First-principles data

Crystal, System, Method, Remark, Core-electron binding energy shift ΔCEBE of Zn 2p from the Zn mean in the defect-free film [eV]
glassy InGaZnO4, "Zn atom (neighbours O at 1.91, 1.96 and 2.02 Å; H at 1.76 Å; nearest metal Ga at 2.93 Å; 1.76 Å from the defect) at an O vacancy holding one H (charge +1; as H on metal; the missing O was bonded to 2 In, 1 Ga and 1 Zn; nearest metals In at 2.0 Å, Zn at 2.1 Å, Ga at 2.2 Å, In at 2.8 Å and Zn at 3.2 Å)", LAK ΔSCF on r2SCAN geometries, "not checked against measurements; a learned potential made the glass; without the cell's charged background, about 0.2 eV higher per unit of positive charge", 0.32